Simulation summary

formula, system, theory, carbon-13 contact hyperfine coupling [MHz], dipolar ¹³C hyperfine coupling constant T (A∥ = a_iso + 2T) [MHz], Voronoi atomic spin population ρ [electrons], atomic s spin population ρs (PAW sphere) [electrons], p-orbital spin population in the atom's PAW sphere [electrons]
4H-CSi, "Ni(Si), 4H polytype, charge -1, spin 3/2, on the hexagonal site of Si, about C3v symmetry, nucleus: C with 3 Si at 1.84 to 1.85 Å and 1 Ni at 1.99 Å, 1.99 Å from the atom with the most spin", HSE, 17.7, 5.24, 0.183, 0.010, 0.088